DFT results

| Formula | Symmetry | System | Method | Remark | Result |
|---|---|---|---|---|---|
| adsorbed AsH<sub>3</sub> on hydroxylated alpha-Al<sub>2</sub>O<sub>3</sub>(0001), 15.3 bridging OH/nm² | - | associative (non-dissociative) adsorption at 0.73 nm⁻² | r2SCAN+rVV10 | - | net Bader charge on the adsorbate 0.01 e; vacuum level shift on adsorption 0.09 eV |
| polar orthorhombic (Pca21) ZrO2 | - | (111) film at +2% biaxial strain, single domain, axis 1 the long one and 3 along the polarization as counted from fluorite | r2SCAN+rVV10 | not checked against measurements | piezoelectric constant e33 -1.62 C/m²; piezoelectric constant e31 -2.57 C/m²; piezoelectric constant e32 -2.14 C/m²; piezoelectric constant e15 -0.41 C/m²; piezoelectric constant e24 0.76 C/m² |
| gas-phase reaction GaH2(SH) → GaH + H2S | - | - | r2SCAN-D4//PBE0-D3(BJ) | not checked against measurements | reaction enthalpy at 298 K 176.4 kJ/mol |
| Br⁺ fragment ion production via e⁻ + BrCN → CN + Br⁺ + 2e⁻ in the gas phase | - | parent molecule: cyanogen bromide | CCSD(T)//ωB97X-D3(BJ) | - | thermochemical threshold energy at 0 K 15.38 eV |
| silanol-terminated alpha-cristobalite SiO<sub>2</sub> (101) surface, 4.9 OH nm⁻², all single silanols | - | etch step (*NH)2(*O)SiF + HF(g) + H2O(g) → (*NH)(*O)SiF2···*NH2 + H2O(g) (HF adding across the Si-N back bond, with H2O as the proton's relay; NH in place of two of the site's O neighbours), surface unit cell of 1.63 nm² | ωB97M-V//r2SCAN+rVV10 | r2SCAN+rVV10 missed its lab check on barriers | activation barrier (from the adsorbed state) 0.94 eV; transition-state energy (relative to the separated reactants) -0.20 eV; reverse barrier (from the adsorbed products) 0.66 eV |
| InGaZnO<sub>4</sub> quenched into the amorphous state at 270 K ps⁻¹ | - | O atom (bonded to 2 In, 1 Ga and 1 Zn; 2.75 Å from the defect) at interstitial H (charge -1; as H on metal; nearest metals Zn at 1.6 Å, Ga at 2.4 Å, Ga at 2.6 Å, Zn at 3.3 Å and Zn at 3.4 Å) | DFT (r2SCAN) | not checked against measurements; a learned potential made the glass; usually not the lowest form at this charge; includes a lasting rearrangement of the glass; without the cell's charged background, about 0.2 eV higher per unit of positive charge; with the core hole its sign may differ | initial-state O 1s binding-energy shift (relative to its element's mean in the defect-free film) -0.30 eV; initial-state O 1s binding-energy shift (relative to the same atom without the defect) -0.16 eV |
| the reaction CHCC* → CH* + C2* on Al-terminated θ-CuAl2(001) | - | - | rev-vdW-DF2 | this method missed its lab check; the surface itself rearranges | activation barrier from the adsorbed reactant 1.29 eV |
| zinc-blende Si<sub>0.5</sub>Ge<sub>0.5</sub> | F-43m | substitutional cobalt impurity at the silicon site (Co<sub>Si</sub>), alloy with ordered site occupancy, spin-only moment 1 μ_B at charge state 0, 2 μ_B at charge state -1 | DFT (r2SCAN) | may be a broken-symmetry spin state; such energies were too low in their lab check | vertical emission energy if radiative (electron capture at charge 0) 0.42 eV; vertical photoionization energy (electron release from charge -1) 0.51 eV; vertical emission energy if radiative (hole capture at charge -1) 0.26 eV; vertical photoionization energy (hole release from charge 0) 0.36 eV |
| otherwise unpassivated Si(001)-(2×1) | - | reaction Ga(CH3)2* → GaCH3* + CH3* (decomposition of an adsorbed fragment; the group's CH3 moves to a surface Si atom that is three or more bonds from its site, and its Ga atom bonds to a surface Si atom that is two bonds from its site) at the two atoms of one dimer (Si-Ga(CH3)2 and Si-CH3), surface cell area 2.36 nm² | r2SCAN+rVV10 | - | zero-point correction to the activation barrier -0.01 eV |
| second transition state in the aqueous cleavage of the Ge-O bond of Ge(OH)3-OSiH3 (a cluster model of SiGe's oxide) by acid hydrolysis with H3O⁺ | - | 3 further explicit waters, etchant at 1 mol/L, associative path; at this point: H transfer | ωB97M-V/SMD//B3LYP-D4 | - | Ge-O Wiberg bond order (bond to the leaving group) 0.48; intrinsic atomic orbital charge on the central Ge 1.74 e; intrinsic atomic orbital charge on the leaving O -0.87 e |
| gas-phase electron-impact dissociative ionization e + Ir(CO)(NO) → Ir(CO)⁺ + NO + 2e | - | - | B2GP-PLYP-D3(BJ)//ωB97X-D3(BJ) | not checked against measurements | thermochemical threshold energy at 0 K 11.77 eV |
| the gas-phase reaction P(NHMe)3 → P(NHMe)2 + NHMe | - | - | ωB97M-V//PBE0-D3(BJ) | not checked against measurements | bond dissociation enthalpy at 298 K 323.6 kJ/mol; Gibbs energy of reaction at 298 K and 1 bar 267 kJ/mol; Gibbs energy of reaction at 500 K and 1 bar 228 kJ/mol; Gibbs energy of reaction at 700 K and 1 bar 190 kJ/mol |